Calculated properties

r2SCAN+rVV10 gives a Br atom (in Br2Si; bonded to Si) of reacted SiBr4 (split into Br2Si (on O and Ru) and 2 × Br (on Ru)) on (2×2)-O_hcp/Ru(0001) at θ_O = 0.25 (areal coverage of 0.99 per square nanometer) (remark: other products may be lower) a Br–Si bond length of 2.24 Å and a height relative to the topmost heavy atom of the surface before adsorption of 2.9 Å.